DFT results

HSE06//r2SCAN+rVV10 gives initially clean rutile TiO2(110) with 3.5 adsorbed HCl molecules per nm² (1.15 nm² cell) (remark: a rebuilt layer, which a real surface needn't reach; sensitive to the slab's thickness) a vacuum level offset between the modified and unmodified surfaces (modified minus unmodified), referenced to the bulk-like region of the slab of 0.49 eV.
r2SCAN with HSE06 band edges gives interstitial Ru in HfSiO4 [I41/amd] (remark: a lower state may be missing; less sure for a partly filled d or f shell; the carriers may be the host's own; a charge may not be stable; the host's gap may be too narrow) an E(4-/2-) - E_VBM of 6.61 eV and an E_CBM - E(4-/2-) of 0.63 eV.
CCSD(T)//ωB97X-D3(BJ) gives the gas-phase dissociative electron attachment e⁻ + In(SH)2 → In(SH)⁻ + SH (remark: not checked against measurements) a thermochemical threshold at 0 K of 0.87 eV.
r²SCAN gives an H atom (neighbours Zn at 1.58 Å (which has 3 O), Zn at 1.71 Å (4 O); nearest O at 2.51 and 2.73 Å) at an O vacancy holding one H (charge 0; as H on metal; the missing O was bonded to 1 Ga and 2 Zn; nearest metals Zn at 1.5 Å, Zn at 2.1 Å, Ga at 2.7 Å, Ga at 3.0 Å and Ga at 3.4 Å) in a-Ga-Zn-O (cation ratio Ga:Zn = 1:1) (remark: a learned potential made the glass; this form is never the stable one in HSE06) a local s spin magnetization inside the PAW sphere of 0.003 electrons.
transition-state theory with Eckart tunneling on PW6B95-D3(BJ)//ωB97X-D3(BJ) gives the gas-phase reaction SiCl3(CH2CH2CH3) + HOSiH2OSiH2OH → SiCl2(CH2CH2CH3)(OSiH2OSiH2OH) + HCl (path: proton relay through the neighboring OH; second reactant: a molecular model of a pair of neighbouring silanols; surface modeled: silica) (remark: not checked against measurements; the direct proton transfer may be lower; part of the path wasn't followed, so the barrier may be higher) a log₁₀ of the rate coefficient in cm³ molecule⁻¹ s⁻¹ at 100 °C in the high-pressure limit of -26.4, a log₁₀ of the rate coefficient in cm³ molecule⁻¹ s⁻¹ at 200 °C in the high-pressure limit of -24.5, a log₁₀ of the rate coefficient in cm³ molecule⁻¹ s⁻¹ at 300 °C in the high-pressure limit of -23.2 and a log₁₀ of the rate coefficient in cm³ molecule⁻¹ s⁻¹ at 400 °C in the high-pressure limit of -22.3.
transition-state theory on optB88-vdW//r2SCAN+rVV10 (no better than guessing on published processes) gives the initial uptake of MoCl5 after the inhibitor trimethoxy(propyl)silane (100 Pa; a full layer wherever it stays) on amorphous Si3N4 with 4.3 NH2 and 4.3 NH per nm² versus amorphous SiO2 with 4.1 OH per nm² (precursor at 10 Pa) (remark: r2SCAN+rVV10 missed its lab check on sticking probabilities; first steps on ideal surfaces, not a film's selectivity; one patch of a glass that a learned potential made; the slab has a lower form; this approach missed its lab check on selectivity; uptake on Si3N4 may be too high; uptake on SiO2 may be too low) a log10 of the uptake selectivity for Si3N4 over SiO2 (ratio of rates) at 250 °C of 21.3, a log10 of the uptake selectivity for Si3N4 over SiO2 (ratio of rates) at 400 °C of 17.5 and a log10 of the uptake selectivity for Si3N4 over SiO2 (ratio of rates) at 550 °C of 0.5.
scalar-relativistic LDA gives the beryllium–titanium neutral-atom pair in isolation (lowest electronic state found, relative to the separate atoms) (remark: not checked against measurements) an interaction energy ΔE_int at 1.3 Å of 4.021 eV, an interaction energy ΔE_int at 1.4 Å of 2.651 eV, an interaction energy ΔE_int at 1.5 Å of 1.614 eV, an interaction energy ΔE_int at 1.6 Å of 0.848 eV, an interaction energy ΔE_int at 1.8 Å of -0.429 eV and an interaction energy ΔE_int at 2 Å of -1.068 eV.
r2SCAN ΔSCF on r2SCAN+rVV10 geometries predicts that an O atom (bonded to C, and to Mo of the surface) of intact adsorbed benzaldehyde on Mo(110) (clean surface) (coverage 0.89 per nm²) (remark: not checked against measurements) has a core-level O 1s binding-energy shift (relative to O bonded to C in gaseous benzaldehyde, after adding the adsorbate-free surface's work function) of -1.84 eV, an initial-state part of the O 1s shift (relative to O bonded to C in gaseous benzaldehyde, after adding the adsorbate-free surface's work function) of 1.25 eV and a final-state (screening) part of the O 1s shift (relative to O bonded to C in gaseous benzaldehyde, after adding the adsorbate-free surface's work function) of -3.09 eV.
r2SCAN+rVV10 predicts that wurtzite-type Zn0.67Mg0.33O with calcium substituted on 8.33% of the cation sites (stress-free, one quasi-random Zn28Mg16Ca4O48 cell, single domain) has a piezoelectric tensor component e33 at fixed internal coordinates of -0.44 C/m², an internal-strain contribution to the piezoelectric constant e33 of 2.08 C/m² and an unrelaxed-ion elastic constant C33 of 271 GPa.
r2SCAN with HSE06 band edges predicts that Cu in an interstitial position in bromellite (beryllium oxide) (in the growth that favours it most, with chemical potentials relative to the elements of 0 eV for Cu) (remark: a lower state may be missing; an unsure finite-size correction; not checked against measurements) has a charge-state +3 formation energy (EF at the VB maximum) of 0.44 eV.
r2SCAN+rVV10 gives the reaction O-[C4H12NSi]* + HfCpCl3 → O-Hf(C5H5)Cl2* + [C4H12NSi]Cl (HfCpCl3 = trichloro(cyclopentadienyl)hafnium) at a full inhibitor layer of bis(dimethylamino)dimethylsilane (bound by SiMe2(NMe2)2 + H* → SiC4H12N* + C2H7N; 2.1 per nm²) on a-SiO2 with a surface OH coverage of 4.1 per nm² (1.45 nm² cell) (remark: one patch of a glass that a learned potential made; the slab has a lower form) a QTAIM charge of the reacting O atom at the transition state of -1.59 e, a QTAIM charge of the reacting Si atom at the transition state of 2.98 e, a QTAIM charge of the reacting Hf atom at the transition state of 2.43 e and a QTAIM charge of the reacting Cl atom at the transition state of -0.70 e.
RPBE gives a single Mo adatom on Cu(100) covered by one pseudomorphic Co layer (remark: the same calculation in r2SCAN+rVV10 missed its lab check on metal adatoms; the adatom is metastable, as it's lower once it enters or rearranges the surface; the added element's arrangement is assumed) an E_ads (vs. isolated atom, negative = bound) of -4.261 eV.
harmonic transition-state theory on RPBE//rev-vdW-DF2 gives the reaction IrO(EtCp)* → IrO* + (EtCp)* on Ir(211) (remark: no saddle, as the path falls straight to the products) a log10(kf/s⁻¹) at 200 °C of 10.8, a log10(kf/s⁻¹) at 300 °C of 11.1, a log10(kf/s⁻¹) at 400 °C of 11.4 and a base-10 logarithm of the per-site reverse rate constant in s⁻¹ at 300 °C and unit coverages of 0.0.
r2SCAN + T-matrix gives a substitutional W impurity at the Sn site in rutile tin dioxide (charge +2) (remark: not checked against measurements; the defect's scattering is probably a little low; a weak resonance can come from the cell's size; the change in the bonds probably reaches beyond the atoms calculated) a ν_res for phonon scattering of 2.2 THz.
r²SCAN predicts that near-interface Sn_Ga plus H in an a-Al2O3/a-InGa3Zn2O8 stack (2.2 Å into the amorphous InGa3Zn2O8 from interface 1) (remark: one site in one model; not checked against measurements) has a dissociation energy for release of a free H atom, EF = E_VBM of a-InGa3Zn2O8 of 4.44 eV, a binding energy with respect to atomic H (positive = exothermic binding) at EF = EV + Eg/2 of amorphous InGa3Zn2O8 of 3.58 eV and an energy required to remove the H atom to a free atom, with the Fermi level at the CBM of amorphous InGa3Zn2O8 of 2.73 eV.
transition-state theory on rev-vdW-DF2//r2SCAN+rVV10 predicts that bis(ethylcyclopentadienyl)ruthenium adsorbed on a full inhibitor layer of (dimethylamino)trimethylsilane (bound by SiMe3(NMe2) + H* → SiC3H9* + C2H7N; 3.0 per nm²), less one molecule per cell, on hydroxylated m-ZrO2(-111) with 4.5 bridging OH/nm² (1.33 nm² cell) (remark: not checked against measurements; with estimated vibrations) has an Arrhenius desorption activation energy of the intact molecule at 250 °C of 0.69 eV, a log10 of the rate coefficient for molecular desorption in s⁻¹ at 150 °C of 10.0, a log10 of the rate coefficient for molecular desorption in s⁻¹ at 250 °C of 11.6 and a log10 of the rate coefficient for molecular desorption in s⁻¹ at 350 °C of 12.7.
r²SCAN gives H_O (one H on an O site) in amorphous In-Ga-Zn oxide with In:Ga:Zn = 5:1:6 (charge 0, with H bonded to Zn at 1.72 Å, Zn at 1.79 Å, and 2.59 Å from the nearest O) (remark: a learned potential made the glass) a net charge on H by Bader partitioning of -0.46 e.
PBEsol on HSE06 geometries gives a regular Si-Si bond with added H and NH2 (charge 0; 0.4 Å into the Si from the interface; nearest its centre are Si at 0.5 Å, O at 1.4 Å and O at 1.5 Å) in a stack of atomistic model 2 of SiO2 on the (001) surface of silicon (remark: atoms' shifts narrowly missed their lab check; one small model of the interface) a defect-induced initial-state Si 2p CLS of a single atom at 4.0 Å from the centre of the defect of -0.01 eV, a defect-induced initial-state O 1s CLS of a single atom at 4.1 Å from the centre of the defect of 0.05 eV, a defect-induced initial-state Si 2p CLS of a single atom at 4.2 Å from the centre of the defect of -0.01 eV, a change in Si 2p binding energy on introducing the defect (initial-state model, single atom, lower in value of 2 kinds of site 4.4 Å from the defect centre) of -0.11 eV, a defect-induced initial-state Si 2p binding-energy shift for one atom 4.4 Å from the defect center (higher-valued of 2 site types at that distance) of 0.18 eV and a defect-induced initial-state O 1s CLS of a single atom at 4.4 Å from the centre of the defect of -0.06 eV.
ωB97M-V/C-PCM//B3LYP-D4 gives Si–N bond cleavage in the silicon oxynitride cluster model Si(OSiH3)(NH2)2-NHSiH3 by F⁻ in aqueous solution (3 further explicit waters, etchant at 1 mol/L, associative path) (remark: this method missed its lab check) a ΔG of the reactant complex vs. separated reactants (25 °C) of 33.6 kJ/mol, a Gibbs free energy change at 25 °C from the separated reactants to transition state 1 (Si-F bond-forming step) of 54.9 kJ/mol, a ΔG(INT1, adduct) at 25 °C relative to separated reactants of 27.4 kJ/mol, a free energy of intermediate 2 (an adduct) with respect to the isolated reactants at 25 °C of 71.8 kJ/mol, a G(TS3, Si-N breaking) − ΣG(isolated reactants) at 25 °C of 78.7 kJ/mol and a Gibbs free energy change from the separated reactants to the product complex at 25 °C of 11.8 kJ/mol.
r²SCAN predicts that interstitial B at the coincidence interface of C54 TiSi2(001) with bcc Ta(110) (most stable site, one solute atom per 1.18 nm², matched at 6:15 surface cells, rotated by 10.7°, Ta strained by 1.6% and 0.2%, with a the shortest axis and c the longest) (remark: an idealized interface, with no sites tried inside the Ta) has a nearest Si neighbour distance from the B solute of 1.97 Å, a nearest Ta neighbour distance from the B solute of 2.21 Å, a nearest Ti neighbour distance from the B solute of 2.41 Å, a Bader charge of the B solute of -2.22 e and a Voronoi volume of the B solute of 10.2 Å^3.
r²SCAN gives an O atom (bonded to 1 In, 1 Ga and 2 Zn; 3.21 Å from the defect) at an O vacancy (charge 0; the missing O was bonded to 2 Ga and 2 Zn; nearest metals Ga at 1.4 Å, Zn at 1.6 Å, Zn at 2.3 Å, Ga at 2.4 Å and Zn at 3.5 Å) in InGaZnO4 (amorphous) (remark: such values missed their lab check; a learned potential made the glass) a ¹⁷O NMR quadrupolar coupling parameter C_Q of -2.68 MHz and an asymmetry parameter of the nuclear quadrupole interaction of 0.48.
ωB97M-V//ωB97X-D3(BJ) predicts that the gas-phase dissociation SiHFClBr⁻ → SiHFBr + Cl⁻ (remark: not checked against measurements) has a D(0 K) of 1.76 eV.
DD-r2SCAN + one-dimensional multiphonon theory with HSE06 coupling gives a substitutional Fe impurity at the In site in bixbyite indium oxide [Ia-3] (on the In site with 6 O neighbours at a mean 2.18 Å, net spin 3 μB at charge +2 and 4 μB at charge +1, in a metastable form at charge +1) (remark: from an extrapolated curve; other routes probably dominate; depends on where the coupling is taken; such values missed their lab check badly, and real capture can be far faster) a σn (direct multiphonon, 300 K, q = +2) of 3.8e-23 cm².
HSE06 ΔSCF on r2SCAN+rVV10 geometries predicts that an O atom (bonded to H and C; donating an H bond to N) of intact adsorbed acetic acid on bare AlN(10-10) (coverage 1.08 per nm²) (remark: not checked against measurements; at best metastable, as a reacted form is lower) has a binding-energy shift ΔEb of the O 1s photoemission peak, taking O attached to both H and C in gas-phase AcOH as zero of -3.89 eV.
rev-vdW-DF2 predicts that decomposition of adsorbed Al(C2H5)2F to adsorbed Al(C2H5)F and adsorbed C2H5 on Al/Ni-terminated NiAl(110) (remark: this method puts whole depositions too far uphill) has a ΔE_rxn (species adsorbed separately) of 0.09 eV.
optB88-vdW//rev-vdW-DF2 predicts that the reaction CH4* → CH3* + H* on Al/Ir-terminated IrAl(110) (remark: the same calculation in rev-vdW-DF2 missed its lab check) has a transition-state energy relative to the adsorbed reactant of 0.77 eV and an ETS − E(gas-phase reactant) of 0.61 eV.
a collision-limit estimate on PBE0-D3(BJ) with Lindemann falloff gives the gas-phase reaction NbCp(CO)4 → NbCp(CO)3 + CO (remark: not checked against measurements; a ground state's spin is unsure; the products need a change of spin) a log10 of the upper-bound first-order rate constant (s⁻¹) at 300 °C under 100 Pa of N2 of 2.0.
HSE06-D3(BJ)//r2SCAN+rVV10 with a CCSD(T) cluster correction gives the etch step (*Si)(*SiH)2Si(OH) + H2O(g) → (*Si)(*SiH)Si(OH)2 + *SiH2 (H2O breaking the Si-Si chain bond) on H/Si(110) at a coverage of one H on every top-layer Si atom (1.25 nm² cell) (remark: not checked against measurements) a reactant adsorption energy (negative if bound) of -0.31 eV and a ΔE (separated reactants → product) of 0.29 eV.
scalar-relativistic Hartree-Fock gives the rhodium–lutetium neutral-atom pair in isolation (lowest electronic state found, relative to the separate atoms) (remark: not checked against measurements) an interaction energy ΔE_int at 0.8 Å of 611.3 eV, an interaction energy ΔE_int at 0.9 Å of 358.5 eV, an interaction energy ΔE_int at 1 Å of 213.6 eV, an interaction energy ΔE_int at 1.1 Å of 129.4 eV, an interaction energy ΔE_int at 1.2 Å of 79.01 eV and an interaction energy ΔE_int at 1.3 Å of 48.13 eV.
B2GP-PLYP-D3(BJ)//ωB97X-D3(BJ) predicts that neutral loss of H2O on electron ionization of gaseous GaH2(OH2) (products: GaH2⁺ + H2O + 2 e⁻) (remark: not checked against measurements) has a thermochemical threshold at 0 K of 7.32 eV.
transition-state theory on rev-vdW-DF2//r2SCAN+rVV10 predicts that tetrakis(ethylmethylamido)hafnium adsorbed on a full inhibitor layer of 3-hexyne (bound by hexyne → C6H9* + ½ H2; 3.4 per nm²), less one molecule per cell, on bare W(110) (1.48 nm² cell) (remark: not checked against measurements; with estimated vibrations) has a log10 of the rate coefficient for molecular desorption in s⁻¹ at 150 °C of 11.7.
r2SCAN + T-matrix and Boltzmann transport predicts that interstitial F in zinc-blende GaP [F-43m] (charge -1, no free-carrier scattering, 1e20 defects/cm³) (remark: this method missed its lab check on dopants that give free carriers; the defect's scattering is probably a little low) has a defect contribution to the mean phonon scattering rate at 0.5 THz of 0.010 ns⁻¹, a defect contribution to the mean phonon scattering rate at 1 THz of 0.20 ns⁻¹, a defect contribution to the mean phonon scattering rate at 1.5 THz of 1.6 ns⁻¹, a defect contribution to the mean phonon scattering rate at 2 THz of 30 ns⁻¹ and a defect contribution to the mean phonon scattering rate at 3 THz of 66 ns⁻¹.